Computed values

Formula & Space group & System & Functional & Result \\
\hline
Ti3InN & R-3m & Cd substituting for Ti, 1 in 21 & PET-OMat-S (machine-learned potential) & substitutional energy 2.6 eV \\
Co2Fe & I4/mcm & (101) surface, 5.1 Å film & PBEsol & net spin moment 2.0 μB per atom \\
Ti4WIn3 & P4/mmm, #123 & - & r²SCAN & a-axis length 3.215 Å; unit cell dimension c 14.18 Å \\
Ir6CoGa5 & Immm & - & MACE-MPA-0 (machine-learned potential) & VRH shear modulus G 51.69 GPa; Young's modulus (Voigt–Reuss–Hill average) 144.8 GPa; Poisson's ratio (Hill) 0.401; longitudinal wave velocity of the polycrystalline aggregate 4.491 km/s; shear sound speed (polycrystalline) 1.828 km/s; Debye temperature from elastic constants 255.8 K \\